First-principles data

1. V11Fe [Immm]: DFT-r2SCAN atomic volume 13.1 Å³ per atom
2. C10H8I4N2Pd [P21/c]: r2SCAN+rVV10 Bader partial charge averaged over N sites -1.29 e, Bader partial charge averaged over H sites 0.11 e, Bader partial charge averaged over Pd sites 0.48 e, Bader partial charge averaged over C sites 0.16 e, Bader partial charge averaged over I sites -0.10 e
3. CaLaBiFeO6 [Pc]: r2SCAN+U B/G 2.47, longitudinal wave speed cL 5.84 km/s, transverse wave speed cT 3.00 km/s, vm 3.36 km/s, θD 421 K, minimum lattice thermal conductivity κ_min 1.2 W/m-K
4. MnPtSe4 [C2/m]: DFT-HSE06 calculated VBM–CBM gap 0.00 eV
5. Ba3InTe2O9 [P-3m1]: DFT-r2SCAN Bader partial charge averaged over Ba sites 1.61 e, Bader partial charge averaged over In sites 1.93 e, Bader partial charge averaged over Te sites 2.56 e, Bader partial charge averaged over O sites -1.32 e
6. NaUI4 [C2/m]: r2SCAN+rVV10 Bader partial charge averaged over Na sites 0.86 e, Bader partial charge averaged over U sites 1.85 e, Bader partial charge averaged over I sites -0.68 e
7. Na2CrCl4 [P21/c]: DFT-HSE06 maximum magnitude of the atomic-sphere moment μ(Cr) 3.47 Bohr magnetons
8. RhPdPt2 [P4/mmm]: DFT-r2SCAN electric field gradient (EFG) Vzz at rhodium nuclei -1.58 ×10²¹ V/m², η of the EFG at Rh 0.00, electric field gradient (EFG) Vzz at palladium nuclei 0.59 ×10²¹ V/m², η of the EFG at Pd 0.00, absolute value of the nuclear quadrupole coupling constant of palladium 9.35 MHz, position of the highest-frequency peak in the palladium NQR spectrum 2.81 MHz
9. Tl3CePm2S6 [C2/m]: r2SCAN+rVV10 net magnetic moment excluding Pm 4f moments 1 μB per formula unit, magnetic polarization J without the 4f moments of promethium 0.035 T
10. Ba2In2Bi2Sb [C2/m]: r2SCAN+rVV10 ε2^inter(0.5 eV) 37, ε2^inter(0.75 eV) 21, ε2^inter(1 eV) 11, ε2^inter(1.25 eV) 14, ε2^inter(1.5 eV) 14, ε2^inter(2 eV) 12
11. SrPtH2Cl8 [P-1]: r2SCAN+rVV10 conduction-band density-of-states effective mass 4.2 mₑ, Nc at 300 K 2.1e+20 cm⁻³, energy offset of the second conduction band from the first 0.16 eV, hole effective mass 3.4 mₑ, DOS effective mass m*_DOS (holes) 4.2 mₑ, effective density of states for holes at T = 300 K 2.2e+20 cm⁻³
12. CoHf3S6 [R-3]: DFT-r2SCAN average QTAIM atomic volume of Co 11.2 Å^3, average QTAIM atomic volume of Hf 12.3 Å^3, average QTAIM atomic volume of S 24.3 Å^3